Simulation summary

Calculations on a Si dangling bond (backed by three O) with P in place of the Si near the interface of SiO2 on Si(001) (3.1 Å from interface 1 on the amorphous SiO2 side) with DFT (r2SCAN) (remark: one site in one model; not checked against measurements) yield a passivation reaction energy (negative if exothermic) exchanging atoms with black P and Si (Fermi level at mid-gap of Si) of 0.86 eV.

Calculations on a Si dangling bond (backed by two Si and one O) with P in place of the Si near the interface of Al2O3 on Si(001) (at a depth of 0.6 Å in Si, measured from interface 2 between its lower (001) face and Al2O3) with HISS (remark: one site in one model; not checked against measurements) yield a passivation reaction energy (negative if exothermic) exchanging atoms with black P and Si (Fermi level at mid-gap of Si) of -0.80 eV.

With DFT (r2SCAN), we obtain for a Si dangling bond (backed by two Si and one O) with P in place of the Si near the interface of La-doped HfO2/SiO2 on Si(001) (at a depth of 0.4 Å in Si, measured from interface 4 between its lower (001) face and SiO2) (remark: one site in one model; not checked against measurements) a passivation reaction energy (negative if exothermic) exchanging atoms with black P and Si (Fermi level at mid-gap of Si) of -0.19 eV.

Calculations on a Si dangling bond (backed by two N and one O) with P in place of the Si near the interface of Si4O5N2 on Si(001) (1.9 Å from interface 1 on the amorphous Si4O5N2 side) with hybrid DFT (HSE06) (remark: one site in one model; not checked against measurements) yield a passivation reaction energy (negative if exothermic) exchanging atoms with black P and Si (Fermi level at mid-gap of Si) of 1.15 eV.

Calculations on a Si dangling bond (backed by two O and one Ge) with P in place of the Si near the interface of SiO2 on Ge(001) (1.1 Å from interface 2 on the amorphous SiO2 side) with DFT (r2SCAN) (remark: one site in one model; not checked against measurements) yield a passivation reaction energy (negative if exothermic) exchanging atoms with black P and Si (Fermi level at mid-gap of Ge) of 1.31 eV.

With DFT (r2SCAN), we obtain for a Si dangling bond (backed by two Si and one Ge) with P in place of the Si near the interface of HfO2/SiO2 on Si0.75Ge0.25(001) strained to Si (0.5 Å below interface 1 on the Si0.75Ge0.25 side, top SiO2/Si0.75Ge0.25(001) interface) (remark: one site in one model; not checked against measurements) a passivation reaction energy (negative if exothermic) exchanging atoms with black P and Si (Fermi level at mid-gap of Si0.75Ge0.25) of -1.21 eV.